Simulation summary

HSEsol run on Pb2Lu17Ta5O42 in C2, #5 finished: net spin moment = 0.00 Bohr magnetons per atom
r2SCAN run on CoRhGe2 in P2_1/c, #14 finished: ρ = 9.01 g/cm³, energy above the lowest-energy combination of other phases = 11 meV atom⁻¹, atomisation energy per atom = 4.80 eV/atom, DOS(E_F) = 0.07 per eV per atom
evGW0 from r²SCAN run on Zn2SiO4 in I-42d, #122 finished: minimum vertical QP gap in eigenvalue-only self-consistent GW with fixed W (evGW0) = 6.18 eV [lab value: Zn2SiO4 (willemite, R-3): band gap 5.4 eV]
r2SCAN run on Pb(CO3)2 in I-42d finished: B_0 = 13 GPa
the study of a defect (r²SCAN, against HSE06's band edges) run on wurtzite BeTe in P6_3mc, #186, H(i) finished: energy of formation of the defect with the Fermi energy at the gap centre, in the growth limit that favours it = 1.62 eV
OFR2 run on MgHf6N3S6 in P-31m, #162 finished: formation energy per atom = -1.71 eV/atom
r2SCAN run on Sr7CuIr16O48 in P31m, #157 finished: B_0 = 92 GPa
r²SCAN+rVV10 run on CsCu3O2 in P-3m1, (0001) surface finished: surface energy γ = 0.39 J/m2
PET-MAD, on structures that it relaxed and DFT didn't run on IrN4F2 in I4_1/a, #88, (110) slab (remark: on (110), next to F and Ir) finished: activation energy for dissociative chemisorption of H2(g) (ML potential energies and geometries) = 0.16 eV, ΔE‡(H2* dissociation, MLIP//MLIP) = 0.36 eV, H2 dissociation TS energy from a machine-learning potential on structures it optimized = 0.16 eV, dissociative adsorption energy of H2 with fragments on neighboring sites, relaxed and evaluated with a machine-learned potential = 0.06 eV
r2SCAN run on Sr2Ca3LaCu2Zn4Si6 in C2/m, (10-1) surface finished: surface energy γ = 0.97 J/m2
r2SCAN run on Cs2BaZn4Ga4Sb8O32 in P2 finished: ρ = 6.18 g/cm³, energy above the lowest-energy combination of other phases = 57 meV atom⁻¹, atomisation energy per atom = 4.36 eV/atom
G0W0 with spin-orbit coupling run on Be7H4Te5 in P3, #143 finished: calculated band-gap energy = 3.22 eV